First-principles data

FeHo2C4(011) in Ibam, #72, top layer C, then HoC / DFT-r2SCAN / work function φ: 3.18 eV
Pd6MnTi(100) in P4/mmm, #123, top layer TiMnPd2, then 4 Pd / DFT-r2SCAN / work function φ: 4.46 eV